Computed values

1. Ru(cyclo[C(CH2)CHCHCHCH]) adspecies on the (0001) surface of ruthenium: rev-vdW-DF2 nearest-neighbor distance from adsorbate Ru to surface Ru 2.40 Å, shortest interfacial C–Ru bond, adsorbate C to surface Ru 2.24 Å, maximum Ru-C bond length within the adsorbate 2.28 Å, longest C-C bond length in the adsorbate 1.48 Å